Simulation summary

Formula, System, Method, Remark, Lowest energy barrier for one F jump between sites at charge state -1 [eV]
interstitial F in amorphous In-Ga-Zn oxide (In:Ga:Zn = 3:2:1), mean over sites, HISS, a learned potential made the glass; not checked against measurements; a lower hop is often missed; one hop doesn't show how mobile it is, 1.04